{"compound": "N dangling bond (back-bonded to two Si atoms) with added H near the Si₃N₄/Si(001) interface", "system": "in the amorphous Si₃N₄, 4.1 Å away from interface 2", "method": "DFT (r2SCAN)", "remark": "one site in one model; a lower structure may be missing; not checked against measurements", "passivation reaction energy (negative if exothermic) exchanging atoms with H2 molecules (Fermi level at mid-gap of Si) [eV]": -1.28}
{"compound": "sinoite (disilicon dinitride oxide)", "system": "Ag at an interstitial site", "method": "hybrid DFT (HSE06)", "remark": "this charge state isn't settled", "distance from the Ag atom to its nearest neighbour, Si (charge -3) [Å]": 2.48}
{"compound": "[GaF₆]³⁻(aq)", "system": "octahedral structure, 2S + 1 = 1", "method": "ωB97M-V/SMD//B3LYP-D4 with 12 explicit outer waters", "total intrinsic atomic orbital charge on the outer waters [e]": -0.69}
{"compound": "diffusion of the Co vacancy along the coincidence interface of Si-terminated CoSi2(111) with Ta-terminated WC-type TaN(0001)", "system": "coincidence-site match of 7:12 surface cells, θ = 10.9°, TaN strain -2.2%, -2.2%", "method": "DFT (PBEsol)", "remark": "the same calculation in r2SCAN missed its lab check; an idealized interface", "segregation energy from the same defect in bulk CoSi2 (negative if bound) [eV]": -0.68}
{"compound": "clean Ru(0001)", "system": "reaction HfCl4 → HfCl3* + Cl* at a full inhibitor layer of hexafluoroacetylacetone (enol) (bound by Hhfac → C5HO2F6* + ½ H2; 2.5 per nm²), less one molecule per cell,, 1.57 nm² surface unit cell", "method": "r²SCAN+rVV10", "Bader charge of the reacting Hf atom at the transition state [e]": 2.31, "Bader charge of the reacting Cl atom at the transition state [e]": -0.45}
{"compound": "O vacancy (V_O) in an MIM stack of amorphous Al₂O₃ with Mo(110) electrodes", "system": "interface 2, a-Al₂O₃ side, 3.3 Å from the electrode's surface plane, site bonded to 3 Al, 8.9×10¹³ /cm²", "method": "hybrid DFT (HSE06)", "remark": "one site in one model; includes a wider rearrangement of the stack; another form of the defect shifts it differently; only its sign was checked against measurements", "shift of the electron barrier (positive if the effective work function rises) [eV]": -0.62}
{"compound": "Sr-Si co-doped wurtzite GaN with 8.33% Sr and 8.33% Si on the cation sites", "system": "fully relaxed Ga₄₀Sr₄Si₄N₄₈ supercell, one special quasi-random structure", "method": "DFT (PBEsol)", "remark": "not checked against measurements", "static permittivity perpendicular to c (at fixed strain)": 11.12, "static permittivity along c (at fixed strain)": 12.94}
{"compound": "tantalum disilicide", "space_group": "P6₂22, #180", "system": "F bound to the Ta vacancy, fluorine with 2 Si in its first coordination shell", "method": "r²SCAN+rVV10 on rescaled r²SCAN geometries", "remark": "not checked against measurements", "binding energy of interstitial F to the vacancy (positive if they attract, without zero-point energy) [eV]": 2.40, "binding energy of interstitial F to the vacancy (positive if they attract, with zero-point energy from r2SCAN) [eV]": 2.43}
{"compound": "cyclo[C(CH₂CH₃)(O)CHCHCHCH](ads) → CH₃CH₂C(O)CHCHCHCH(ads) on Mo(110)", "method": "optB88-vdW//rev-vdW-DF2", "remark": "not checked against measurements", "reaction energy (each species adsorbed separately) [eV]": -0.38}
{"compound": "amorphous InGaZnO4 of low density (5.53 g/cm³)", "system": "nearest metal to an H on metal at an O vacancy holding one H (charge -1; with two electrons trapped on metals)", "method": "HSE06 on r²SCAN geometries", "remark": "such values missed their lab check; a learned potential made the glass; some sites may ionize in a larger cell; most sites include a lasting rearrangement of the glass; most sites are probably less stable than at charge +1", "size of the quadrupole coupling C_Q of ⁶⁷Zn (mean over 5 sites where that is Zn) [MHz]": 22.8, "size of the quadrupole coupling C_Q of ⁶⁷Zn (lowest of 5 sites where that is Zn) [MHz]": 14.4, "size of the quadrupole coupling C_Q of ⁶⁷Zn (highest of 5 sites where that is Zn) [MHz]": 37.8, "scatter (1σ) of the size of the quadrupole coupling C_Q of ⁶⁷Zn (over 5 sites where that is Zn) [MHz]": 9.5}
{"compound": "H-covered Si(001)-2×1, with its top layer of Ge", "system": "reaction H* + H* → H2(g) (recombinative desorption; both atoms leave one Ge atom) with both atoms from the first of two neighbouring top atoms that aren't dimerised (GeH-H and GeH-H), surface cell area 2.36 nm²", "method": "ωB97M-V//r²SCAN+rVV10", "remark": "not checked against measurements", "reaction energy (to the separated products) [eV]": 1.11, "reaction energy (to the adsorbed products, before desorption) [eV]": 1.29}
{"compound": "isolated system of one neutral beryllium atom and one neutral tungsten atom", "system": "lowest-energy state found, zero impact parameter, as a function of c.m. collision energy", "method": "scalar-relativistic PBE0", "remark": "not checked against measurements; lacks spin-orbit coupling, which matters here", "distance of closest approach (at 1 eV) [Å]": 1.752, "distance of closest approach (at 3 eV) [Å]": 1.577, "distance of closest approach (at 10 eV) [Å]": 1.301, "distance of closest approach (at 30 eV) [Å]": 1.040, "distance of closest approach (at 100 eV) [Å]": 0.792}
{"compound": "gas-phase abstraction from BCl₃ by SiH₃ to form BCl₂ and SiH₃Cl", "method": "PBE0-D3(BJ)//ωB97X-D3(BJ)", "reaction enthalpy at 298 K [kJ/mol]": 43.3}
{"compound": "ScPtGe", "space_group": "Pnma, #62", "system": "r2SCAN-optimized geometry with lattice parameters b < a < c", "method": "DFT (PBEsol)", "ballistic conductance per area (across the (111) plane) [×10¹⁵ S/m²]": 0.484}
{"compound": "N vacancy close to the Si(001)/Si₄O₅N₂ interface", "system": "2.1 Å inside amorphous Si₄O₅N₂ from interface 1, site with 3 bonds to Si, E_F set at E_V of Si, exchange with N₂ molecules", "method": "HISS", "remark": "one site in one model; includes a wider rearrangement of the stack; not converged with the cell's size; not checked against measurements", "formation energy (charge -1) [eV]": 5.30}
{"compound": "niobium", "space_group": "Im-3m, #229", "system": "tensile loading in the [110] direction, uniaxial stress state", "method": "DFT (r2SCAN)", "remark": "the structure may change to another form before the highest stress; past the first instability in r2SCAN", "true tensile stress (at 45% tensile strain) [GPa]": 27.8}
{"compound": "gaseous SiFClBrI⁺", "system": "doublet, cation of: bromochlorofluoroiodosilane", "method": "ωB97X-D3(BJ)", "Si-F distance [Å]": 1.559, "Si-Cl distance [Å]": 1.965, "Si-Br distance [Å]": 2.181, "Si-I distance [Å]": 2.460, "Br-Si-Cl angle [degrees]": 117, "Br-Si-F angle [degrees]": 113}
{"compound": "oxygen-deficient Y-doped rutile TiO₂ (2 Ti-site Y and 1 O vacancy in 8 f.u.)", "system": "lowest-energy configuration found, zero stress, space group Imm2", "method": "DFT (PBEsol)", "remark": "not checked against measurements", "lowest zone-center optical phonon (23-atom cell, no LO-TO splitting) [cm-1]": 48, "highest zone-center optical phonon (23-atom cell, no LO-TO splitting) [cm-1]": 809}
{"compound": "Cl in place of one Al atom 2.1 Å below the Al/Co-terminated CoAl(110) surface", "method": "rev-vdW-DF2", "remark": "this method missed its lab check on pure metals", "substitution energy (Cl taken from gaseous HCl minus ½ H2, Al returned to solid Al) [eV]": 4.43, "segregation energy (from the like site 4.1 Å deep, negative if this site is favored) [eV]": -0.85}
{"compound": "monoclinic ZrO2", "space_group": "P21/c", "system": "Te on O's site, on the O site with 3 Zr neighbours at a mean 2.09 Å, net spin 0 μB at charge +2 and 1 μB at charge +1, in a metastable form at charge +1", "method": "HISS", "remark": "it has rearranged away from the named sites; one charge is never the lowest (negative U); the host also self-traps holes; such barriers missed their lab check, and real ones can be far lower", "classical capture barrier from the configuration-coordinate curves (hole capture at charge +1) [eV]": 1.23, "Marcus capture barrier (hole capture at charge +1) [eV]": 0.74}
{"compound": "bare Au(111)", "system": "ordered monolayer of the thiol C12H26S (R-SH → RS* + ½ H2, R = dodecyl), 3.92 molecules per nm², 2 per cell", "method": "rev-vdW-DF2", "remark": "without the metal adatoms that real thiolates bind; without the herringbone reconstruction", "number of gauche bonds in the tails [per cell]": 0, "mean number of bonds to the surface [per molecule]": 2, "mean bond length from the molecule's S to the surface's Au [Å]": 2.48}
{"compound": "silicon carbodiimide nitride", "space_group": "Aea2, #41", "system": "substitutional As impurity at the Si site", "method": "DD-RSH-CAM", "remark": "this charge state isn't settled", "distance from the As atom to its nearest neighbour, N (charge +1) [Å]": 1.73, "displacement of the As atom from the lattice site (charge +1) [Å]": 0.02, "distance from the As atom to its nearest neighbour, N (charge -1) [Å]": 1.88, "displacement of the As atom from the lattice site (charge -1) [Å]": 0.30, "distance from the As atom to its nearest neighbour, N (charge -3) [Å]": 1.90, "displacement of the As atom from the lattice site (charge -3) [Å]": 1.02}
{"compound": "gaseous GeMe(NH2)3", "system": "name: triamino(methyl)germane", "method": "PBE0-D3(BJ)//ωB97X-D3(BJ)", "remark": "not checked against measurements", "vertical ionization energy [eV]": 8.73, "adiabatic ionization energy [eV]": 8.11}
{"compound": "gaseous InBr3(C2H4)", "system": "name: tribromo(ethylene)indium", "method": "binary-encounter-Bethe (BEB) theory on Hartree-Fock orbitals with an ωB97M-V threshold", "remark": "not checked against measurements", "peak total electron-impact ionization cross section [Å²]": 20.5, "electron energy at the peak of the ionization cross section [eV]": 66}
{"compound": "ZnO (P63mc) with Nb on 6.25% of the Zn sites (2.6×10²¹ cm⁻³)", "system": "periodic array of neutral dopants, at the undoped r2SCAN lattice, no spin-orbit coupling", "method": "TASK on r²SCAN geometries", "remark": "not checked against measurements", "mean energy of the lowest majority-spin Nb d level in the conduction band (above the valence band edge) [eV]": 2.65, "bottom of the lowest majority-spin Nb d level in the conduction band (above the valence band edge) [eV]": 2.53, "top of the lowest majority-spin Nb d level in the conduction band (above the valence band edge) [eV]": 2.76, "filling of the lowest majority-spin Nb d level in the conduction band [%]": 100, "share on Nb of the lowest majority-spin Nb d level in the conduction band [%]": 78}
{"compound": "the reaction IrF6* → IrF5* + F* on Ir(211)", "method": "harmonic transition-state theory on optB88-vdW//rev-vdW-DF2", "remark": "the same calculation in rev-vdW-DF2 missed its lab check on barriers", "log10 of the forward rate constant in s⁻¹ (200 °C)": 12.5, "log10 of the forward rate constant in s⁻¹ (300 °C)": 12.5, "log10 of the forward rate constant in s⁻¹ (400 °C)": 12.4, "log10 of the backward rate constant in s⁻¹ (300 °C, per site at unit coverages)": -1.1, "log10 of the reaction probability per collision from the gas (300 °C)": 0.0}
{"compound": "product complex for the gas-phase ligand-exchange reaction NbF₅ + SiH(CH₃)₃ → NbHF₄ + SiF(CH₃)₃", "system": "multiplicity = 1", "method": "ωB97X-D3(BJ)", "Si-F distance (bond that the reaction forms) [Å]": 1.67, "Si-F Mayer bond order (bond that the reaction forms)": 0.79}
{"compound": "the bcc Mo(110) / 7 atomic planes of bcc Ta(110) / bcc Mo(110) junction", "system": "listed from the bottom up, strained by up to 3.1%, close-packed rows parallel", "method": "DFT (r2SCAN)", "remark": "an idealized interface", "net Bader charge per area of the lower Mo [e/nm²]": -2.3, "net Bader charge per area of the Ta [e/nm²]": 4.5, "net Bader charge per area of the upper Mo [e/nm²]": -2.3}
{"compound": "perovskite SrTiO3", "system": "(110) film clamped to the lattice of SrMoO3, space group P1", "method": "r²SCAN+rVV10", "remark": "not checked against measurements; its symmetry isn't settled", "effective coordination number of Ti": 5.7, "largest displacement of Ti from its ideal site [Å]": 0.13, "largest displacement of O from its ideal site [Å]": 0.14}
{"compound": "monoclinic hafnium oxide", "system": "C at an interstitial site, spin magnetic moments of 1 and 0 μB in charge states +1 and 0, respectively", "method": "HISS", "remark": "such values missed their lab check", "vertical emission energy if radiative (electron capture at charge +1) [eV]": 0.55, "vertical photoionization energy (electron release from charge 0) [eV]": 3.82}
{"compound": "aqueous complex formation ([Al(H₃SiO₄)(H₂O)₅]^2+ + H₃SiO₄^- = [Al(H₃SiO₄)₂(H₂O)₄]^+ + H₂O)", "system": "ligand, in any protonation state: silicate", "method": "LC-ωPBE-D3(BJ)/SMD//B3LYP-D4 with no outer waters", "remark": "the same calculation in ωB97M-V/SMD missed its lab check; the method's mean absolute error on like measurements is 8.8 log units", "log10 of the binding constant at 25 °C": 17.3}
{"compound": "copper dialuminide", "space_group": "I4/mcm, #140", "system": "freestanding (110) thin film (t = 1.84 nm), 17-atomic-layer slab with two Al-terminated surfaces, each cleaved 1.35 Å above the underlying Al layer, top side carrying an ordered O adlayer of 4.9 × 10¹⁴ atoms/cm²", "method": "PBEsol on rescaled r²SCAN geometries", "remark": "this method missed its lab check on elements' work functions", "work function (mean of the top and bottom faces) [eV]": 4.34}